{"formula": "As2 Sb1 Sn4", "sg": "I-42m", "case": "(101)-oriented surface, slab thickness = 10.5 Å", "xc": "LDA", "remark": "doubtful: it includes the strain energy of another functional's geometry", "specific surface energy [J/m2]": 0.6}
{"formula": "Ga1 La6 Sb2", "case": "(10-10) thin film, roughly 15 angstroms thick, using the ordered phase's crystallographic axes, outermost lanthanum atoms replaced by yttrium", "xc": "HISS", "theoretical VBM–CBM gap [eV]": 0.0}
{"formula": "AlSiP3", "sg": "Pnma", "case": "(001) surface, 6.1 Å film", "xc": "SOGGA", "valence band maximum below the vacuum level [eV]": 5.1}
{"formula": "Ge3 Si1", "sg": "I-42d", "case": "(110)-oriented surface, 11.9 Å film with H-terminated surfaces", "xc": "HSE", "z_max − z_min of the non-H nuclei in the slab [Å]": 9.917, "minimum pair distance r_min (H atoms omitted) [Å]": 2.386}
{"formula": "Ca4 Ge3 Si1 Sr4", "sg": "I4mm", "xc": "SevenNet-l3i5 (machine-learned potential)", "formation energy [eV per atom]": -0.5}
{"formula": "NaLiBe2P2", "sg": "P-3m1", "case": "(11-20) surface, 5.5 Å film", "xc": "HSE", "theoretical minimum direct energy gap [eV]": 2.313}
{"formula": "As2 Ba2 Pt1", "sg": "C2/m", "case": "(010)-oriented surface, slab thickness = 4.3 Å", "xc": "vdW-DF3-opt1", "valence band maximum below the vacuum level [eV]": 2.8}
{"formula": "Mo1 O4 Zn1", "sg": "P2/c", "case": "Se at the Zn position (SeZn), 1 in every 4 substituted", "xc": "vdW-DF-cx", "remark": "doubtful: differences from other cells or methods may come from unequal k-meshes, smearings or other settings", "maximum local spin moment [Bohr magnetons]": 0.018}
{"formula": "Al2 O3", "sg": "P21/c", "xc": "HSE", "a-axis lattice constant [Å]": 3.159, "lattice constant b [Å]": 12.02, "c-axis lattice parameter [Å]": 5.200, "density [g cm⁻³]": 3.559, "mean NN distance [Å]": 1.807, "angle β between the conventional lattice vectors a and c [degrees]": 105.6, "experimental value": "Al2 O3 (corundum, R-3c): density = 3.98 g/cm³"}
{"formula": "layered perovskite Rb2NiF4", "case": "neutral Ni vacancy (VNi), 28-atom supercell", "xc": "AM05", "total spin moment ms of the cell [Bohr magnetons]": 0.000, "maximum local spin moment [Bohr magnetons]": 1.093}
{"formula": "Mo2 S2 Se1 Te1", "sg": "C2/m", "xc": "HSE06+D3", "theoretical VBM–CBM gap [eV]": 1.3}
{"formula": "Hg2STe", "sg": "I-42d", "case": "I substituting for S, 1 in 8", "xc": "MS1", "remark": "doubtful: it includes the strain energy of another functional's geometry", "substitution energy [eV]": 0.0}
{"formula": "Ca1 Co1 Ge2 Ni1", "sg": "I-4m2", "case": "neutral Co vacancy (VCo), 25-atom supercell, elemental reference states", "xc": "r²SCAN", "ΔEf [eV]": 0.6}
{"formula": "C1 S2 Ta2", "sg": "C2/m", "xc": "HSE06+D3(BJ)", "theoretical VBM–CBM gap [eV]": 0.0}
{"formula": "Ca1 Hf1 O3", "sg": "R-3", "xc": "OFR2", "remark": "doubtful: it includes the strain energy of another functional's geometry", "formation energy [eV per atom]": -3.5, "experimental value": "Ca1 Hf1 O3 (Pnma): formation enthalpy = -433 kcal/mol, or -3.755 eV/atom (298 K)"}
{"formula": "Al1 C4 Hf1 Nb6", "sg": "P-6m2", "case": "neutral Nb vacancy (VNb) (site 3 of 3), 48-atom supercell", "xc": "r²SCAN", "near-Fermi-level density of states (DOS, window half-width ≈ 0.4 eV) [states/eV per atom]": 0.464}
{"formula": "Nb1 O14 Ta1 Y6", "sg": "C2/m", "xc": "DD-PBE0", "theoretical max. energy gap near EF [eV]": 5.281, "theoretical energy gap between occupied and unoccupied states [eV]": 5.281}
{"formula": "Co1 Rh4", "sg": "C2/m", "case": "(001)-oriented surface, slab thickness = 11.2 Å", "xc": "LDA", "theoretical VBM–CBM gap [eV]": 0.0}
{"formula": "Ni1 Rh8", "sg": "I4/mmm", "case": "(110)-oriented surface, slab thickness = 11.3 Å", "xc": "GGA-PBEsol", "near-Fermi-level density of states (DOS, window half-width ≈ 0.2 eV) [states/eV per atom]": 1.639}
{"formula": "Sn1 V3", "sg": "P4/mmm", "case": "Pb at the Sn position (Pb_Sn), 1 in every 8 substituted", "xc": "HSE", "near-Fermi-level density of states (DOS, window half-width ≈ 0.4 eV) [states/eV per atom]": 0.648}
{"formula": "Ba1 Cd1", "case": "(110) thin film, thickness ≈ 9 Å, Y substituted for the outermost Ba", "xc": "optPBE-vdW", "theoretical VBM–CBM gap [eV]": 0.0}
{"formula": "F6 Ge1 Sr1", "sg": "R-3m", "case": "(11-20)-oriented surface, slab thickness = 10.7 Å", "xc": "LDA", "remark": "doubtful: it includes the strain energy of another functional's geometry", "specific surface energy [J/m2]": 0.3}
{"formula": "Bi1 In1 Sn1", "sg": "F-43m", "case": "Tl at the In position (TlIn), 1 in every 8 substituted", "xc": "r²SCAN", "near-Fermi-level density of states (DOS, window half-width ≈ 0.4 eV) [states/eV per atom]": 0.405}
{"formula": "Bi1 Sb1 Sn1 Te4", "case": "neutral Sn-on-Sb antisite defect (SnSb) in a sheet, 28-atom supercell", "xc": "HISS", "remark": "doubtful", "conduction band minimum below the vacuum level [eV]": 5.2}
{"formula": "Fe2Si", "sg": "P-3m1", "case": "Sn substituting for Si, 1 in 12", "xc": "GGA-PBEsol", "near-Fermi-level density of states (DOS, window half-width ≈ 0.4 eV) [states/eV per atom]": 0.714, "DOS spin polarization near EF [%]": 20.74, "total spin moment ms of the cell [Bohr magnetons]": 24.26, "maximum local spin moment [Bohr magnetons]": 2.557}
{"formula": "Ag4 Nb1 Pd10 Ta1", "sg": "Cmmm", "xc": "MACE-MPA-0 (machine-learned potential)", "formation energy [eV per atom]": -0.3}
{"formula": "In1 Y2 Zn1", "sg": "P4/mmm", "case": "(110)-oriented surface, slab thickness = 7.6 Å", "xc": "EV93", "near-Fermi-level density of states (DOS, window half-width ≈ 0.2 eV) [states/eV per atom]": 0.871}
{"formula": "Au1 Mg4 Zn3", "sg": "R-3m", "xc": "AM05", "near-Fermi-level density of states (DOS, window half-width ≈ 0.4 eV) [states/eV per atom]": 0.301}
{"formula": "UIrSi3", "sg": "I4mm", "xc": "MS-PBEl", "near-Fermi-level density of states (DOS, window half-width ≈ 0.2 eV) [states/eV per atom]": 0.911, "DOS spin polarization near EF [%]": 59.09, "maximum local spin moment [Bohr magnetons]": 2.131}
{"formula": "Au1 S2 Tl1", "sg": "P4/mbm", "case": "(100)-oriented surface, slab thickness = 11.1 Å", "xc": "HISS+SOC", "conduction band minimum below the vacuum level [eV]": 4.8}
{"formula": "Fe13 Ge3", "sg": "Pm-3m", "xc": "r²SCAN", "near-Fermi-level density of states (DOS, window half-width ≈ 0.4 eV) [states/eV per atom]": 0.643, "DOS spin polarization near EF [%]": -43.54, "maximum local spin moment [Bohr magnetons]": 2.873}
{"formula": "S2 Th1", "sg": "Fm-3m", "case": "neutral Th vacancy (VTh), 48-atom supercell", "xc": "LDA", "remark": "doubtful: the moment doesn't fit the electron count, so bands are partly filled on this k-mesh", "theoretical max. energy gap near EF [eV]": 1.889, "theoretical energy gap between occupied and unoccupied states [eV]": 0.000}